Computed values

LAK on r2SCAN geometries gives a Ga atom (bonded to 4 O; 3.98 Å from the defect) at interstitial H (charge -1; as a hydroxyl; nearest metals Ga at 2.3 Å, Ga at 2.4 Å, Ga at 2.4 Å, Zn at 2.7 Å and Ga at 3.1 Å) in amorphous Ga-Zn oxide (Ga:Zn = 5:1) (remark: such values missed their lab check; a learned potential made the glass; metals trap two of the electrons; includes a lasting rearrangement of the glass; the sign means little, as η is near 1) a gallium-71 quadrupolar coupling C_Q of 16.1 MHz. LAK on r2SCAN geometries predicts that a Ga atom (bonded to 4 O; 3.91 Å from the defect) at an O vacancy (charge 0; the missing O was bonded to 3 Ga; nearest metals Ga at 1.3 Å, Ga at 1.8 Å, Ga at 2.9 Å, Zn at 3.4 Å and Ga at 3.5 Å) in amorphous Ga-Zn mixed oxide with a molar Ga-to-Zn ratio of 2:1 (remark: such values missed their lab check; a learned potential made the glass; includes a lasting rearrangement of the glass; the sign means little, as η is near 1) has a gallium-71 quadrupolar coupling C_Q of 9.9 MHz. r2SCAN meta-GGA gives a Ga atom (bonded to 5 O at 1.84 to 2.06 Å) in amorphous indium gallium zinc oxide with an atomic ratio of In:Ga:Zn = 2:3:1 (defect-free, quenched sample 6) (remark: such values missed their lab check; a learned potential made the glass) a gallium-71 quadrupolar coupling C_Q of -17.6 MHz and a ηQ of 0.49. LAK on r2SCAN geometries predicts that a Ga atom (neighbours O at 1.84, 1.87 and 1.87 Å; H at 1.62 Å; nearest metal Ga at 2.78 Å; 1.62 Å from the defect) at an O vacancy holding one H (charge +1; as H on metal; the missing O was bonded to 1 In and 2 Ga; nearest metals Ga at 1.9 Å, Ga at 2.1 Å, In at 2.2 Å, Ga at 3.6 Å and Ga at 3.6 Å) in amorphous In-Ga mixed oxide with a molar In-to-Ga ratio of 1:5 (remark: such values missed their lab check; a learned potential made the glass) has a gallium-71 quadrupolar coupling C_Q of -13.1 MHz and a ηQ of 0.84. HSE06 on r2SCAN geometries predicts that a Ga atom (bonded to 4 O at 1.84 to 1.99 Å) in amorphous In-Ga mixed oxide with a molar In-to-Ga ratio of 1:2 (defect-free, quenched sample 7) (remark: such values missed their lab check; a learned potential made the glass) has a gallium-71 quadrupolar coupling C_Q of 26.5 MHz. r2SCAN meta-GGA gives a Ga atom (bonded to 5 O at 1.87 to 2.17 Å) in amorphous indium gallium zinc oxide with an atomic ratio of In:Ga:Zn = 3:2:1 (defect-free, quenched sample 6) (remark: such values missed their lab check; a learned potential made the glass; the sign means little, as η is near 1) a gallium-71 quadrupolar coupling C_Q of -13.2 MHz and a ηQ of 1. r2SCAN meta-GGA gives a Ga atom (bonded to 4 O at 1.83 to 1.85 Å) in amorphous Ga-Zn mixed oxide with a molar Ga-to-Zn ratio of 1:5 (defect-free, quenched sample 3) (remark: such values missed their lab check; a learned potential made the glass) a gallium-71 quadrupolar coupling C_Q of 11.7 MHz and a ηQ of 0.59. r2SCAN meta-GGA gives a Ga atom (bonded to 4 O at 1.81 to 1.93 Å) in amorphous In-Ga oxide (In:Ga = 1:1) (defect-free, quenched sample 5) (remark: such values missed their lab check; a learned potential made the glass) a gallium-71 quadrupolar coupling C_Q of -26.7 MHz and a ηQ of 0.58. HSE06 on r2SCAN geometries gives a Ga atom (bonded to 4 O at 1.82 to 1.94 Å) in amorphous form of Ga2O3 (defect-free, quenched sample 7) (remark: such values missed their lab check; a learned potential made the glass) a gallium-71 quadrupolar coupling C_Q of 16.0 MHz. HSE06 on r2SCAN geometries gives a Ga atom (bonded to 4 O; 3.18 Å from the defect) at an O vacancy (charge 0; the missing O was bonded to 2 In, 1 Ga and 1 Zn; nearest metals In at 2.3 Å, In at 2.4 Å, Zn at 2.5 Å, Ga at 3.0 Å and Zn at 3.2 Å) in amorphous indium gallium zinc oxide with an atomic ratio of In:Ga:Zn = 2:1:3 (remark: such values missed their lab check; a learned potential made the glass) a gallium-71 quadrupolar coupling C_Q of 20.0 MHz. HSE06 on r2SCAN geometries gives a Ga atom (bonded to 5 O; 3.95 Å from the defect) at interstitial H (charge -1; as a hydroxyl; nearest metals Zn at 2.4 Å, Ga at 2.5 Å, Ga at 2.6 Å, Zn at 2.7 Å and Ga at 3.0 Å) in amorphous Ga-Zn mixed oxide with a molar Ga-to-Zn ratio of 1:1 (remark: such values missed their lab check; a learned potential made the glass; metals trap two of the electrons; includes a lasting rearrangement of the glass) a gallium-71 quadrupolar coupling C_Q of -17.9 MHz. r2SCAN meta-GGA gives a Ga atom (bonded to 4 O; 3.83 Å from the defect) at interstitial H (charge -1; as H on metal; nearest metals In at 1.8 Å, In at 2.7 Å, Zn at 2.8 Å, Zn at 2.9 Å and Zn at 3.5 Å) in amorphous In-Ga-Zn oxide (In:Ga:Zn = 2:1:1) (remark: such values missed their lab check; a learned potential made the glass; usually not the lowest form at this charge; the sign means little, as η is near 1) a gallium-71 quadrupolar coupling C_Q of 16.8 MHz and a ηQ of 0.92. HSE06 on r2SCAN geometries gives a Ga atom (bonded to 5 O; to 6 O without the defect; 2.27 Å from the defect) at an O vacancy (charge +2; the missing O was bonded to 2 In and 1 Ga; nearest metals In at 2.3 Å, Ga at 2.3 Å, In at 2.4 Å, Ga at 3.2 Å and In at 3.4 Å) in amorphous In-Ga oxide (In:Ga = 3:1) (remark: such values missed their lab check; a learned potential made the glass; includes a lasting rearrangement of the glass) a gallium-71 quadrupolar coupling C_Q of -24.0 MHz. LAK on r2SCAN geometries gives a Ga atom (bonded to 4 O; 2.70 Å from the defect) at an O vacancy (charge +2; the missing O was bonded to 2 In and 2 Zn; nearest metals Zn at 2.1 Å, In at 2.2 Å, In at 2.3 Å, Zn at 2.5 Å and Ga at 2.7 Å) in amorphous InGaZnO4 (cooled at 3 K/ps) (remark: such values missed their lab check; a learned potential made the glass; includes a lasting rearrangement of the glass) a gallium-71 quadrupolar coupling C_Q of 14.6 MHz. HSE06 on r2SCAN geometries gives a Ga atom (bonded to 5 O at 1.88 to 2.06 Å) in amorphous indium gallium zinc oxide with an atomic ratio of In:Ga:Zn = 2:1:2 (defect-free, quenched sample 7) (remark: such values missed their lab check; a learned potential made the glass) a gallium-71 quadrupolar coupling C_Q of -17.6 MHz. HSE06 on r2SCAN geometries predicts that a Ga atom (bonded to 4 O; 3.97 Å from the defect) at an O vacancy (charge +2; the missing O was bonded to 1 Ga and 3 Zn; nearest metals Zn at 2.2 Å, Zn at 2.3 Å, Zn at 2.3 Å, Ga at 2.7 Å and Zn at 3.2 Å) in amorphous indium gallium zinc oxide with an atomic ratio of In:Ga:Zn = 1:1:2 (remark: such values missed their lab check; a learned potential made the glass) has a gallium-71 quadrupolar coupling C_Q of -18.3 MHz. HSE06 on r2SCAN geometries predicts that a Ga atom (bonded to 4 O at 1.80 to 1.94 Å) in amorphous indium gallium zinc oxide with an atomic ratio of In:Ga:Zn = 1:3:6 (defect-free, quenched sample 6) (remark: such values missed their lab check; a learned potential made the glass; the sign means little, as η is near 1) has a gallium-71 quadrupolar coupling C_Q of 25.6 MHz. HSE06 on r2SCAN geometries gives a Ga atom (bonded to 4 O; 3.53 Å from the defect) at an O vacancy (charge 0; the missing O was bonded to 2 In and 1 Ga; nearest metals In at 1.4 Å, Ga at 1.8 Å, In at 2.9 Å, In at 3.3 Å and Zn at 3.5 Å) in amorphous In-Ga-Zn oxide (In:Ga:Zn = 3:1:1) (remark: such values missed their lab check; a learned potential made the glass; includes a lasting rearrangement of the glass) a gallium-71 quadrupolar coupling C_Q of -15.4 MHz. HSE06 on r2SCAN geometries gives a Ga atom (bonded to 4 O at 1.83 to 1.89 Å) in amorphous In-Ga mixed oxide with a molar In-to-Ga ratio of 2:1 (defect-free, quenched sample 7) (remark: such values missed their lab check; a learned potential made the glass; the sign means little, as η is near 1) a gallium-71 quadrupolar coupling C_Q of 14.0 MHz. r2SCAN meta-GGA predicts that a Ga atom (bonded to 4 O at 1.85 to 1.87 Å) in amorphous indium gallium zinc oxide with an atomic ratio of In:Ga:Zn = 1:1:4 (defect-free, quenched sample 6) (remark: such values missed their lab check; a learned potential made the glass) has a gallium-71 quadrupolar coupling C_Q of -9.8 MHz and a ηQ of 0.47. HSE06 on r2SCAN geometries predicts that a Ga atom (neighbours O at 1.82, 1.87, 1.88, 1.93 and 2.21 Å; nearest metal Ga at 2.97 Å; 2.5 Å from the defect) at interstitial H (charge +1; as a hydroxyl; nearest metals In at 2.5 Å, Ga at 2.5 Å, In at 2.6 Å, In at 2.7 Å and Zn at 2.8 Å) in amorphous indium gallium zinc oxide with an atomic ratio of In:Ga:Zn = 3:1:2 (remark: such values missed their lab check; a learned potential made the glass) has a gallium-71 quadrupolar coupling C_Q of 19.1 MHz and a ηQ of 0.13. LAK on r2SCAN geometries gives a Ga atom (bonded to 4 O; 3.29 Å from the defect) at interstitial H (charge +1; as a hydroxyl; nearest metals Zn at 2.3 Å, Zn at 2.4 Å, Ga at 2.6 Å, Zn at 2.7 Å and Zn at 3.1 Å) in amorphous Ga-Zn mixed oxide with a molar Ga-to-Zn ratio of 1:2 (remark: such values missed their lab check; a learned potential made the glass; includes a lasting rearrangement of the glass) a gallium-71 quadrupolar coupling C_Q of 25.0 MHz. r2SCAN meta-GGA predicts that a Ga atom (bonded to 4 O; 2.62 Å from the defect) at interstitial H (charge -1; as H on metal; nearest metals Zn at 1.7 Å, Zn at 1.7 Å, Ga at 2.6 Å, Ga at 3.1 Å and In at 3.3 Å) in amorphous In-Ga-Zn oxide (In:Ga:Zn = 1:4:1) (remark: such values missed their lab check; a learned potential made the glass; usually not the lowest form at this charge) has a gallium-71 quadrupolar coupling C_Q of -14.9 MHz and a ηQ of 0.33.